First-principles data

formula	system	functional	remark	result
amorphous ternary oxide containing indium and gallium in a mole ratio of 1 to 1	O atom (of a hydroxyl; neighbours In at 2.16 Å (which has 6 O), In at 2.19 Å (6 O), In at 2.40 Å (4 O); H at 0.970 Å; 0.97 Å from the defect) at interstitial H (charge -1; as a hydroxyl; nearest metals In at 2.5 Å, In at 2.5 Å, In at 2.6 Å, In at 2.8 Å and Ga at 3.0 Å)	LAK ΔSCF on r2SCAN geometries	a learned potential made the glass; metals trap two of the electrons, and in HSE06 such forms are almost never as stable as charge +1; includes a lasting rearrangement of the glass; without the cell's charged background, about 0.2 eV higher per unit of positive charge	O 1s core-level binding energy shift relative to the O average in the defect-free film 1.83 eV
4H-SiC (P63mc) with a substitutional Be concentration of 1.3×10²¹/cm³ (2.78% of Si lattice sites)	periodic supercell, dopant charge state q = 0, h site next to 4 C, undoped r2SCAN cell parameters, site point group 3m, SOC not included	HSE06 on r2SCAN geometries	not checked against measurements; another form is close in energy, and other methods may prefer it; its carriers are neither clearly free nor bound; the valence band edge is ill-defined	calculated centre of gravity of the minority-spin impurity band in the band gap above the top of the valence band 0.53 eV; calculated lower edge of the spin-down (minority) in-gap impurity band relative to EV 0.45 eV; calculated top of the minority-spin in-gap impurity band relative to the VBM 0.68 eV; occupancy of the minority-spin in-gap impurity band 0.0 %; Be site-projected character of the minority-spin impurity band (IB) within the bandgap 8 %; weight of the minority-spin in-gap impurity band on the neighbors of Be 41 %